Simulation summary

When a neutral vacancy on the O sublattice (next to 2 Al and 1 Co) in AlCoNa$_2$O$_4$ (C2/m) (32-atom supercell) is calculated with PBEsol, the mean outward shift of the defect site's first shell of neighbours is 0.021 Å and the largest shift of a host atom is 0.150 Å.

We ran PBEsol on a neutral vacancy on the Li sublattice in ordered Na$_{0.5}$Li$_{0.5}$YSe$_2$ (C2/m) (32-atom supercell) and found that its mean outward shift of the defect site's first shell of neighbours is 0.043 Å and its largest shift of a host atom is 0.061 Å.

When a neutral vacancy on the W sublattice (14-fold site) in Nb$_2$W$_3$ (Fmmm) (35-atom supercell) is calculated with r²SCAN, the mean outward shift of the defect site's first shell of neighbours is -0.028 Å and the largest shift of a host atom is 0.073 Å.

When a neutral vacancy on the Ga sublattice (site 1 of 8) in ordered GaSe$_{0.625}$S$_{0.375}$ (P3m1) (48-atom supercell) is calculated with r²SCAN+D3(BJ), the mean outward shift of the defect site's first shell of neighbours is 0.015 Å and the largest shift of a host atom is 0.555 Å.

When a neutral P-on-In antisite defect in ordered Al$_{0.25}$In$_{0.75}$P (P$\bar{4}$3m) (32-atom supercell) is calculated with PBE, the mean outward shift of the defect site's first shell of neighbours is -0.105 Å and the largest shift of a host atom is 0.107 Å.

We ran PBE on a neutral As vacancy (site 2 of 5) in GaAl4As5 (Cm) (30-atom cell) and found that its mean outward shift of the defect site's first shell of neighbours is -0.253 Å and its largest shift of a host atom is 0.353 Å.

When a neutral vacancy on the Al sublattice (site 3 of 4) in ordered Ga$_{0.2}$Al$_{0.8}$P (Cm) (30-atom supercell) is calculated with PBEsol, the mean outward shift of the defect site's first shell of neighbours is -0.118 Å and the largest shift of a host atom is 0.148 Å.

We ran PBEsol on a neutral Au vacancy (site 3 of 3) in Au5CoSn6 (P-3m1) (36-atom cell) and found that its mean outward shift of the defect site's first shell of neighbours is -0.110 Å and its largest shift of a host atom is 0.141 Å.